Crystal; Case; Method; Remark; Result
the gas-phase reaction InMe2(GeH3) → InMe2 + GeH3; -; ωB97M-V//PBE0-D3(BJ); not checked against measurements; "enthalpy of bond dissociation at 298 K 252.5 kJ mol⁻¹; reaction Gibbs energy, Δ_rG, at T = 298 K and p = 1 bar 212 kJ mol⁻¹; reaction Gibbs energy, Δ_rG, at T = 500 K and p = 1 bar 183 kJ mol⁻¹; reaction Gibbs energy, Δ_rG, at T = 700 K and p = 1 bar 154 kJ mol⁻¹"
gas-phase reaction In(OiPr)3 → In(OiPr)2 + OiPr; -; ωB97M-V//PBE0-D3(BJ); not checked against measurements; "enthalpy of bond dissociation at 298 K 305.3 kJ mol⁻¹; reaction Gibbs energy, Δ_rG, at T = 298 K and p = 1 bar 245 kJ mol⁻¹; reaction Gibbs energy, Δ_rG, at T = 500 K and p = 1 bar 201 kJ mol⁻¹; reaction Gibbs energy, Δ_rG, at T = 700 K and p = 1 bar 157 kJ mol⁻¹"
gas-phase reaction Ru(CO)4(CNMe) → Ru(CO)4 + CNMe; CNMe: methyl isocyanide; PBE0-D3(BJ); this method missed its lab check; "enthalpy of bond dissociation at 298 K 168.9 kJ mol⁻¹; entropy change of the reaction at 298 K and 1 bar 150 J/(mol K)"
gas-phase reaction TiCl3(O2CH) → TiCl3 + O2CH; -; ωB97M(2)//PBE0-D3(BJ); not checked against measurements; enthalpy of bond dissociation at 298 K 393.4 kJ mol⁻¹
gas-phase reaction Mo(CO)5(PMe3) → Mo(CO)5 + PMe3; -; CCSD(T)//PBE0-D3(BJ); -; enthalpy of bond dissociation at 298 K 197.9 kJ mol⁻¹
the gas-phase reaction PdCp(allyl) → PdCp + allyl; -; ωB97M-V//PBE0-D3(BJ); "not checked against measurements; unsure, as CCSD(T) disagrees; a structure keeps a stray imaginary mode"; "enthalpy of bond dissociation at 298 K 279.3 kJ mol⁻¹; reaction Gibbs energy, Δ_rG, at T = 298 K and p = 1 bar 221 kJ mol⁻¹; reaction Gibbs energy, Δ_rG, at T = 500 K and p = 1 bar 181 kJ mol⁻¹; reaction Gibbs energy, Δ_rG, at T = 700 K and p = 1 bar 140 kJ mol⁻¹"
gas-phase reaction Si(OEt)4 → Si(OEt)3 + OEt; -; r2SCAN-D4//PBE0-D3(BJ); not checked against measurements; enthalpy of bond dissociation at 298 K 482.8 kJ mol⁻¹
gas-phase reaction RhCp(vtms)(CO) → RhCp(CO) + SiMe3(vinyl); vtms: vinyltrimethylsilane; ωB97M(2)//PBE0-D3(BJ); "not checked against measurements; a ground state's spin is unsure"; enthalpy of bond dissociation at 298 K 221.4 kJ mol⁻¹
gas-phase reaction Ru(CO)4(NCMe) → Ru(CO)3(NCMe) + CO; NCMe: acetonitrile; ωB97M(2)//PBE0-D3(BJ); this method missed its lab check; enthalpy of bond dissociation at 298 K 115.0 kJ mol⁻¹
gas-phase reaction NHBr2 → NBr2 + H; -; PBE0-D3(BJ); not checked against measurements; "enthalpy of bond dissociation at 298 K 329.2 kJ mol⁻¹; entropy change of the reaction at 298 K and 1 bar 111 J/(mol K)"
gas-phase reaction Ag(hfac)(OH2) → Ag(hfac) + H2O; hfac: hexafluoroacetylacetonato; ωB97M(2)//PBE0-D3(BJ); not checked against measurements; enthalpy of bond dissociation at 298 K 59.7 kJ mol⁻¹
gas-phase reaction ZnHBr → ZnBr + H; -; PBE0-D3(BJ); -; "enthalpy of bond dissociation at 298 K 313.4 kJ mol⁻¹; entropy change of the reaction at 298 K and 1 bar 115 J/(mol K)"